Within LDA, Cs2TlCl5 in I4mm (-0.75% uniaxial strain along [110]) is found to have a calculated electronic band gap of 1.72 eV.